Formula	Symmetry	Theory	Remark	ΔE_mix vs. Pm-3m BaMnAl3 and Pm-3m BaMnIn3 [meV per atom]
BaMnAlIn2	P4/mmm, No. 123	HSE06	doubtful: the cell and its end members may not have kept one structure	241.2